Computed values

## CeTi₂O₆ (No. 15), free carriers (electrons)
r²SCAN with spin–orbit coupling results
remark: The undoped crystal's own electrons and holes change the coefficient by 10 μV/K or more up to 10¹⁹ per cm³ at 900 K, and the second set's often at heavier doping and lower temperature too. Those values hang on the gap, and on giving electrons and holes the same relaxation time. r2SCAN usually makes a gap too narrow. HSE06 gives these bands a gap of 3.08 eV; The electrons are so heavy that they may hop rather than move in bands, which the calculation assumes
Seebeck coefficient at 600 K and a carrier concentration of 1e+18 cm⁻³: -894 uV/K
Seebeck coefficient at 600 K and a carrier concentration of 1e+19 cm⁻³: -696 uV/K
Seebeck coefficient at 600 K and a carrier concentration of 1e+20 cm⁻³: -497 uV/K
Seebeck coefficient at 600 K and a carrier concentration of 1e+21 cm⁻³: -298 uV/K

## K₅AuP₂ (No. 194), p-type carriers
HSE06 with spin–orbit coupling results
Seebeck coefficient at 600 K and a carrier concentration of 1e+18 cm⁻³: 789 uV/K
Seebeck coefficient at 600 K and a carrier concentration of 1e+19 cm⁻³: 591 uV/K
Seebeck coefficient at 600 K and a carrier concentration of 1e+20 cm⁻³: 392 uV/K
Seebeck coefficient at 600 K and a carrier concentration of 1e+21 cm⁻³: 190 uV/K

## Ag2CdGeTe4 (I-4), electrons
HSE06 with spin–orbit coupling results
Seebeck coefficient at 600 K and a carrier concentration of 1e+18 cm⁻³: -369 uV/K
Seebeck coefficient at 600 K and a carrier concentration of 1e+19 cm⁻³: -220 uV/K
Seebeck coefficient at 600 K and a carrier concentration of 1e+20 cm⁻³: -127 uV/K

## Ag3VSeS3 (R3m), electrons
r²SCAN with spin–orbit coupling results
remark: The undoped crystal's own electrons and holes change the coefficient by 10 μV/K or more up to 10¹⁸ per cm³ at 600 K and up to 10²⁰ at 900 K, and the second set's often at heavier doping and lower temperature too. Those values, of which some even have their sign reversed, hang on the gap, and on giving electrons and holes the same relaxation time. r2SCAN usually makes a gap too narrow. HSE06 gives these bands a gap of 1.67 eV; The electrons are so heavy that they may hop rather than move in bands, which the calculation assumes
Seebeck coefficient at 600 K and a carrier concentration of 1e+18 cm⁻³: -449 uV/K
Seebeck coefficient at 600 K and a carrier concentration of 1e+19 cm⁻³: -656 uV/K
Seebeck coefficient at 600 K and a carrier concentration of 1e+20 cm⁻³: -464 uV/K
Seebeck coefficient at 600 K and a carrier concentration of 1e+21 cm⁻³: -262 uV/K

## Tm₂Si₂O₇ (No. 12), free carriers (electrons)
HSE06 hybrid DFT results
Seebeck coefficient at 600 K and a carrier concentration of 1e+18 cm⁻³: -491 uV/K
Seebeck coefficient at 600 K and a carrier concentration of 1e+19 cm⁻³: -295 uV/K
Seebeck coefficient at 600 K and a carrier concentration of 1e+20 cm⁻³: -122 uV/K

## PdIn₆Ga₂O₈ (No. 225), free carriers (electrons)
r²SCAN with spin–orbit coupling results
Seebeck coefficient at 600 K and a carrier concentration of 1e+18 cm⁻³: -368 uV/K
Seebeck coefficient at 600 K and a carrier concentration of 1e+19 cm⁻³: -183 uV/K
Seebeck coefficient at 600 K and a carrier concentration of 1e+20 cm⁻³: -61 uV/K

## Ag₂TeS₃ (No. 9), free carriers (electrons)
r²SCAN with spin–orbit coupling results
Seebeck coefficient at 600 K and a carrier concentration of 1e+18 cm⁻³: -652 uV/K
Seebeck coefficient at 600 K and a carrier concentration of 1e+19 cm⁻³: -454 uV/K
Seebeck coefficient at 600 K and a carrier concentration of 1e+20 cm⁻³: -261 uV/K
Seebeck coefficient at 600 K and a carrier concentration of 1e+21 cm⁻³: -91 uV/K

## GeOSe (No. 14), free carriers (electrons)
r²SCAN with spin–orbit coupling results
Seebeck coefficient at 600 K and a carrier concentration of 1e+18 cm⁻³: -521 uV/K
Seebeck coefficient at 600 K and a carrier concentration of 1e+19 cm⁻³: -327 uV/K
Seebeck coefficient at 600 K and a carrier concentration of 1e+20 cm⁻³: -154 uV/K
Seebeck coefficient at 600 K and a carrier concentration of 1e+21 cm⁻³: -47 uV/K